Simulation summary

Compound & Space group & Method & Electron occupation of the 3p subshell per chlorine atom & Occupied Cl 3p band center relative to the Fermi level [eV] \\
\hline
orthorhombic Rb$_2$CuBr$_3$Cl & Immm & r2SCAN+U+rVV10 & 5.6 & -2.25 \\